| Formula | Case | Theory | Remark | Energy level above the valence band of silicon for a vertical change of charge state from +2 to +1 [eV] | Lattice relaxation energy following the vertical +2 → +1 transition [eV] | Energy level above the valence band of silicon for a vertical change of charge state from +1 to +2 [eV] | Lattice relaxation energy following the vertical +1 → +2 transition [eV] | Mass-weighted distortion ΔQ (+2/+1) [amu^½ Å] |
|---|---|---|---|---|---|---|---|---|
| Si vacancy near the interface of SiO2 on Si(001) under 1.5% biaxial tension | d = 7.6 Å into Si from interface 1, 4 bonded Si neighbours | DFT-HSE06 | one site in one model; one charge is only metastable; this method missed its lab check | -0.18 | 0.17 | -0.52 | 0.18 | 2.3 |